DFT results

formula & symmetry & theory & real permittivity ε′ at 633 nm & ε$_{2}$ at 633 nm \\
\hline
Zr5RuSb2 & I4/mcm & r²SCAN & 4.3 & 15 \\
PrRh4B4 & P42/nmc & r²SCAN & 0.62 & 19 \\
AgGa$_{3}$Al$_{12}$ & No. 123 & r²SCAN & -55 & 15 \\
MgCo2Al9 & P6/mmm & r²SCAN & 12 & 25 \\
Ba$_{2}$PdGa$_{5}$ & No. 63 & r²SCAN & -1.0 & 20 \\
Mn2MoGa & P4/mmm & r²SCAN & 13 & 17 \\
HfZr$_{2}$TiN & No. 123 & r²SCAN & 0.49 & 21 \\
Cs3Ag2CdCl9 & P-3m1 & r²SCAN+rVV10 & 0.79 & 1.1 \\